Simulation summary

1. AgGa6Al2 (space group P-6m2): r²SCAN colour CIELAB (L*) 97, colour CIELAB (a*) 0.00, colour CIELAB (b*) 0.00, colour CIELAB (C*) 0.00
2. Ra2VSi2O8 (space group P4bm): r2SCAN+U Curie Weiss temperature -0.96 K
3. Mo6Fe11C5 (space group C2/m): r²SCAN electrons per atom (filled shells, Mo 4d) 5.2, band centre from the Fermi level (filled shells, Mo 4d) -3.25 eV, electrons per atom (filled shells, Fe 3d) 6.6, band centre from the Fermi level (filled shells, Fe 3d) -2.94 eV, electrons per atom (filled shells, C 2p) 3.4, band centre from the Fermi level (filled shells, C 2p) -5.28 eV
4. Mg2CuZn2 (space group Cmc21): r²SCAN energy of formation -0.11 eV per atom
5. hcp Ir (space group P63/mmc): r²SCAN elastic constant (C11) 651 GPa, elastic constant (C12) 217 GPa, elastic constant (C13) 254 GPa, elastic constant (C33) 634 GPa, elastic constant (C44) 94.6 GPa
6. Ga3Ge (space group Pm-3m): r²SCAN interband ε2 (3 eV) 6.9, interband ε2 (5 eV) 1.3
7. ordered Mg0.75Hg0.25O (space group Pmn21): r²SCAN gap slope with pressure 17.3 meV/GPa, calculated gap slope with log volume -2.02 eV, calculated least direct gap slope with log volume -1.65 eV, hydrostatic bulk modulus 117 GPa
8. Cs2PS5 (space group P-1): r2SCAN+rVV10 calculated least direct gap 2.48 eV
9. CePuAl4 (space group F-43m): r²SCAN site moments (Ce) 0.87 μB, site moments (Pu) 5.25 μB
10. Ta4CoP (space group P4/mcc): r²SCAN colour CIELAB (L*) 80, colour CIELAB (a*) 0.00, colour CIELAB (b*) 0.00, colour CIELAB (C*) 0.00
11. Ti3MoGa2C2 (space group P3m1): r²SCAN field gradient Vzz (Mo) -1.61 ×10²¹ V/m², field gradient's asymmetry (Mo) 0.00, quadrupole coupling size (Mo) 0.855 MHz, highest NQR line (Mo) 0.256 MHz
12. BaScMg2 (space group P4/mmm): r²SCAN interband ε2 (3 eV) 5.9, interband ε2 (5 eV) 4.9
13. CuNi2Se4 (space group Fd-3m): r²SCAN states at the Fermi level 0.46 per eV per atom
14. Ca5Al2Ge2N8 (space group Pbcn): r²SCAN electrons per atom (filled shells, Al 3p) 1.0, band centre from the valence band top (filled shells, Al 3p) -3.15 eV, electrons per atom (filled shells, Ge 4s) 1.0, band centre from the valence band top (filled shells, Ge 4s) -10.67 eV, electrons per atom (filled shells, Ge 4p) 1.2, band centre from the valence band top (filled shells, Ge 4p) -4.08 eV
15. SrPaCl6 (space group R-3): r2SCAN+rVV10 energy of formation -2.50 eV per atom
16. C10H16Br6In2P2 (space group Pm): r2SCAN+rVV10 band centre from the valence band top (filled shells, H 1s) -4.56 eV, electrons per atom (filled shells, Br 4p) 5.4, band centre from the valence band top (filled shells, Br 4p) -1.00 eV
17. Ba2Zn2Sb3 (space group C2/m): r2SCAN+rVV10 volume 31.3 Å³ per atom
18. KPa(PO4)2 (space group P-3): r²SCAN distance to the next conduction band 0.37 eV, hole mass 4.0 m_e, hole density of states mass 7.9 m_e, effective density of valence states at 300 K 5.6e+20 per cm³, distance to the next valence band 0.00 eV
19. HfFeRuSi (space group F-43m): r²SCAN calculated band gap 0.57 eV
20. RbFeInF6 (space group C2): r2SCAN+U electron mass (along b) 0.60 m_e, electron mass (along a) 0.60 m_e, electron mass (along c) 0.76 m_e
21. CsThReN4 (space group P21/m): r²SCAN calculated least direct gap 2.77 eV, calculated band gap with spin-orbit coupling 2.69 eV
22. NiPd2Sn4 (space group R-3m): r²SCAN interband ε2 (0.5 eV) 28, interband ε2 (0.75 eV) 45, interband ε2 (1 eV) 30, interband ε2 (1.25 eV) 21, interband ε2 (1.5 eV) 22, interband ε2 (2 eV) 23
23. Zn2Al3CrO8 (space group R-3m): r2SCAN+U net moment 0.00 μB per atom
24. Er5NiPb3 (space group P63/mcm): r²SCAN (remark: metallic, and in good metals electrons carry most of the heat) bulk over shear modulus 1.75, longitudinal sound speed 3.29 km/s, transverse sound speed 1.87 km/s, mean sound speed 2.08 km/s, Debye temperature 209 K, minimum lattice thermal conductivity 0.45 W/(m K)